We ran r2SCAN with HSE06's shift on a-S<sub>19</sub>Sb<sub>53</sub>Te<sub>28</sub> (remark: a learned potential made the glass; this method failed a lab check: Tauc gap, between like materials) and found that its theoretical optical band gap (Tauc) is 0.600 eV.
We ran r2SCAN with HSE06's shift on a-SiO<sub>2</sub>-B<sub>2</sub>O<sub>3</sub>-GeO<sub>2</sub>-SrO (16.3 mol% B<sub>2</sub>O<sub>3</sub>, 14 mol% GeO<sub>2</sub> and 9.3 mol% SrO, balance SiO<sub>2</sub>) (remark: a learned potential made the glass) and found that its theoretical optical band gap (Tauc) is 6.429 eV and its n(633 nm) is 1.515.
When a-Si<sub>0.84</sub>P<sub>0.16</sub>O<sub>2.08</sub> is calculated with r2SCAN with HSE06's shift (remark: a learned potential made the glass), the theoretical optical band gap (Tauc) is 7.845 eV and the n(633 nm) is 1.478.
We ran r2SCAN with HSE06's shift on a-SnO<sub>2</sub>-HfO<sub>2</sub>-In<sub>2</sub>O<sub>3</sub> (30.9 mol% HfO<sub>2</sub> and 6.4 mol% In<sub>2</sub>O<sub>3</sub>, balance SnO<sub>2</sub>) (remark: a learned potential made the glass) and found that its theoretical optical band gap (Tauc) is 2.924 eV and its n(633 nm) is 2.074.
We ran r2SCAN with HSE06's shift on a-Si<sub>0.35</sub>Ba<sub>0.33</sub>Al<sub>0.32</sub>O<sub>x</sub>N<sub>y</sub> (N/(N+O) = 0.24) (remark: a learned potential made the glass) and found that its theoretical optical band gap (Tauc) is 4.712 eV and its n(633 nm) is 1.768.
We ran r2SCAN with HSE06's shift on a-As<sub>19</sub>Ge<sub>16</sub>Se<sub>65</sub> (remark: a learned potential made the glass; this method failed a lab check: Tauc gap, between like materials) and found that its theoretical optical band gap (Tauc) is 1.787 eV.
When a-Hf<sub>0.81</sub>Zr<sub>0.19</sub>O<sub>x</sub>N<sub>y</sub> (N/(N+O) = 0.48) is calculated with r2SCAN with HSE06's shift (remark: a learned potential made the glass), the theoretical optical band gap (Tauc) is 3.086 eV and the n(633 nm) is 2.513.
We ran r2SCAN with HSE06's shift on a-SiO<sub>2</sub>-Y<sub>2</sub>O<sub>3</sub> (25 mol% Y<sub>2</sub>O<sub>3</sub>, balance SiO<sub>2</sub>) (remark: a learned potential made the glass) and found that its theoretical optical band gap (Tauc) is 6.388 eV and its n(633 nm) is 1.704.
When amorphous Al<sub>2</sub>O<sub>3</sub>-doped HfO<sub>2</sub> (17.6 mol% Al<sub>2</sub>O<sub>3</sub>) is calculated with r2SCAN with HSE06's shift (remark: a learned potential made the glass), the theoretical optical band gap (Tauc) is 5.567 eV and the n(633 nm) is 2.006.
We ran r2SCAN with HSE06's shift on amorphous Ta<sub>2</sub>O<sub>5</sub>/GeO<sub>2</sub>-doped HfO<sub>2</sub> (9.9 mol% Ta<sub>2</sub>O<sub>5</sub> and 8.8 mol% GeO<sub>2</sub>) (remark: a learned potential made the glass) and found that its theoretical optical band gap (Tauc) is 5.145 eV and its n(633 nm) is 2.069.
We ran r2SCAN with HSE06's shift on a-Al<sub>2</sub>O<sub>3</sub>-SiO<sub>2</sub> (37 mol% Al<sub>2</sub>O<sub>3</sub>, balance SiO<sub>2</sub>) (remark: a learned potential made the glass) and found that its theoretical optical band gap (Tauc) is 6.286 eV and its n(633 nm) is 1.581.
We ran r2SCAN with HSE06's shift on a-Si<sub>0.59</sub>Al<sub>0.41</sub>O<sub>x</sub>N<sub>y</sub> (N/(N+O) = 0.47) (remark: a learned potential made the glass) and found that its theoretical optical band gap (Tauc) is 5.116 eV and its n(633 nm) is 1.813.
When a-Al<sub>2</sub>O<sub>3</sub>-MgO-SiO<sub>2</sub> (42.9 mol% Al<sub>2</sub>O<sub>3</sub> and 10 mol% SiO<sub>2</sub>, balance MgO) is calculated with r2SCAN with HSE06's shift (remark: a learned potential made the glass), the theoretical optical band gap (Tauc) is 5.218 eV and the n(633 nm) is 1.661.
When a-ZrO<sub>2</sub>-Ta<sub>2</sub>O<sub>5</sub>-GeO<sub>2</sub> (19.2 mol% GeO<sub>2</sub> and 13 mol% Ta<sub>2</sub>O<sub>5</sub>, balance ZrO<sub>2</sub>) is calculated with r2SCAN with HSE06's shift (remark: a learned potential made the glass), the theoretical optical band gap (Tauc) is 4.973 eV and the n(633 nm) is 2.100.
When amorphous Hf51Al30La19 oxide is calculated with r2SCAN with HSE06's shift (remark: a learned potential made the glass), the theoretical optical band gap (Tauc) is 5.690 eV and the n(633 nm) is 1.978.
We ran r2SCAN with HSE06's shift on a-La<sub>2</sub>O<sub>3</sub>-Al<sub>2</sub>O<sub>3</sub>-ZrO<sub>2</sub> (29.1 mol% ZrO<sub>2</sub> and 26.5 mol% Al<sub>2</sub>O<sub>3</sub>, balance La<sub>2</sub>O<sub>3</sub>) (remark: a learned potential made the glass) and found that its theoretical optical band gap (Tauc) is 5.484 eV and its n(633 nm) is 1.971.